DFT results

Within rev-vdW-DF2, an ordered monolayer of the carboxylic acid C19H38O2 (R-COOH → RCOO* + ½ H2, R = octadecyl) on clean aluminum (111) surface (4.15 × 10¹⁴ molecules/cm², 2 per cell) (remark: this kind of calculation missed its lab check; such tilts were far too large) is found to have a mean tilt of the tails from the surface normal of 44 degrees. An ordered monolayer of the phosphonic acid C12H27O3P (R-PO(OH)2 → RPO3H* + ½ H2, R = dodecyl) on clean NiAl(110) surface (3.46 × 10¹⁴ molecules/cm², 2 per cell) was studied in rev-vdW-DF2 (remark: this kind of calculation missed its lab check; such tilts were far too large), where its mean tilt of the tails from the surface normal equals 50.5 degrees. An ordered monolayer of the aminosilane C8H21NSi (O-H* + R-SiMe2(NMe2) → O-SiMe2R* + HNMe2, R = butyl) on Si(111), with one OH on each top Si atom (3.13 × 10¹⁴ molecules/cm², 2 per cell) was studied in rev-vdW-DF2 (remark: this kind of calculation missed its lab check; such tilts were far too large), where its mean tilt of the tails from the surface normal equals 12 degrees. An ordered monolayer of the thiol C6HF5S (R-SH → RS* + ½ H2, R = pentafluorophenyl) on bare RuAl(110) (3.19 molecules per nm², 2 per cell) was studied in rev-vdW-DF2 (remark: this kind of calculation missed its lab check; r2SCAN+rVV10's magnetism here may be an artefact; such tilts were far too large), where its mean tilt of the tails from the surface normal equals 40.5 degrees. Within rev-vdW-DF2, an ordered monolayer of the phosphonic acid C4H11O3P (R-PO(OH)2 → RPO3H* + H*, R = butyl, H* on a surface anion) on clean AlN(10-10) surface (4.32 × 10¹⁴ molecules/cm², 2 per cell) (remark: this kind of calculation missed its lab check; such tilts were far too large; protons moved, so the layer isn't quite the equation's product; the molecules pull a cation off the surface, and may etch it) is found to have a mean tilt of the tails from the surface normal of 40.5 degrees. An ordered monolayer of the alkyne C8H6 (R-C≡CH → RCC* + ½ H2, R = phenyl) on clean platinum (111) surface (5 × 10¹⁴ molecules/cm², 2 per cell) was studied in rev-vdW-DF2 (remark: this kind of calculation missed its lab check; such tilts were far too large; includes a rearrangement of the surface), where its mean tilt of the tails from the surface normal equals 14.5 degrees. An ordered monolayer of the silanetriol C12H28O3Si (O-H* + R-Si(OH)3 → O-Si(OH)2R* + H2O, R = dodecyl) on hydroxylated rutile SnO2(110), with 4.7 terminal OH and 4.7 bridging OH per nm² (4.66 molecules per nm², 2 per cell) was studied in rev-vdW-DF2 (remark: this kind of calculation missed its lab check; sensitive to the slab's thickness; such tilts were far too large; the silanes aren't cross-linked; includes a rearrangement of the surface), where its mean tilt of the tails from the surface normal equals 29 degrees. An ordered monolayer of the thiol C11H25NS (R-SH → RS* + ½ H2, R = 11-aminoundecyl) on clean copper (100) surface (5.26 × 10¹⁴ molecules/cm², 2 per cell) was studied in rev-vdW-DF2 (remark: this kind of calculation missed its lab check; without the metal adatoms that real thiolates bind; such tilts were far too large), where its mean tilt of the tails from the surface normal equals 29 degrees. Within rev-vdW-DF2, an ordered monolayer of the thiol C12H26S (R-SH → RS* + ½ H2, R = dodecyl) on clean TiC(100) surface (4.29 × 10¹⁴ molecules/cm², 2 per cell) (remark: this kind of calculation missed its lab check; such tilts were far too large) is found to have a mean tilt of the tails from the surface normal of 46 degrees. An ordered monolayer of the thiol C7H8S (R-SH → RS* + ½ H2, R = benzyl) on clean molybdenum (110) surface (4.09 × 10¹⁴ molecules/cm², 2 per cell) was studied in rev-vdW-DF2 (remark: this kind of calculation missed its lab check; such tilts were far too large), where its mean tilt of the tails from the surface normal equals 47 degrees. An ordered monolayer of the carboxylic acid C19H38O2 (R-COOH → RCOO* + ½ H2, R = octadecyl) on clean palladium (111) surface (4.36 × 10¹⁴ molecules/cm², 2 per cell) was studied in rev-vdW-DF2 (remark: this kind of calculation missed its lab check; r2SCAN+rVV10's magnetism here may be an artefact; such tilts were far too large), where its mean tilt of the tails from the surface normal equals 41 degrees. Within rev-vdW-DF2, an ordered monolayer of the carboxylic acid C7HF5O2 (R-COOH → RCOO* + H*, R = pentafluorophenyl, H* on a surface anion) on unmodified HfO2(001) in the monoclinic phase (3.79 × 10¹⁴ molecules/cm², 2 per cell) (remark: this kind of calculation missed its lab check; such tilts were far too large; includes a rearrangement of the surface) is found to have a mean tilt of the tails from the surface normal of 29 degrees.